- α-cristobalite SiO2(101) with 4.9 NH2/nm², reaction N-H* + HfCl4 → N-HfCl3* + HCl (first ligand exchange), lateral cell area of 1.63 nm²: r2SCAN+rVV10 (remark: the surface is metastable, as it has a lower form) Bader charge of the reacting H atom at the transition state 0.43 e, Bader charge of the reacting Hf atom at the transition state 2.52 e, Bader charge of the reacting Cl atom at the transition state -0.60 e
- a-Si3N4 slab terminated by NH2 (4.3 nm⁻²) and NH (4.3 nm⁻²), reaction N-H* + HfCp2Cl2 → N-Hf(C5H5)Cl2* + CpH (HfCp2Cl2 = dichlorobis(cyclopentadienyl)hafnium), slab cell with a surface area of 1.16 nm²: r2SCAN+rVV10 (remark: one patch of a glass that a learned potential made; the slab has a lower form) Bader charge of the reacting H atom at the transition state 0.32 e, Bader charge of the reacting Hf atom at the transition state 2.37 e